First-principles data

At the mBEEF level, the (001) surface of Ir2Ni [I4/mmm, No. 139] (10.8 Å thick film) (remark: doubtful: it includes the strain energy of another functional's geometry) shows a surface energy σ of 3.48 J m-2.